DFT results

Within rev-vdW-DF2, the band of the Hf-Cl stretch of Cl bonded to Hf (one mode per cell) at the reacting site after the step O-HfCl3* + H2 → O-HfHCl2* + HCl (earlier: HfCl4 binds at O-H and loses Cl as HCl) on α-cristobalite SiO2(101) surface with 4.9 single silanol groups per nm² (cell area 1.6 nm²) (remark: not checked against measurements; the product may have lower forms) is found to have an absolute IR intensity A per cell (E-field perpendicular to the surface) of 41 km/mol.